Calculated properties

| compound | system | method | remark | Eb to the domain wall (positive if attractive) [eV] | defect energy offset between the two domains, magnitude [eV] |
|---|---|---|---|---|---|
| V_O at the 180° domain wall parallel to (010) in the polar orthorhombic Pca2₁ phase of Hf0.5Zr0.5O2 | with the tetragonal pattern reversed and the polar layers in register, which is locally Pbca, cations ordered in planes that alternate along c, at +1% biaxial strain across the polar axis, charge +2, defect at (0.25, 0.75, 0.25) of the non-polar parent's cell, 3-fold O site, one defect per 53 Å² of wall | r2SCAN+rVV10 | not checked against measurements; uncorrected for its images' field, which can attract the wall | -0.001 | 0.000 |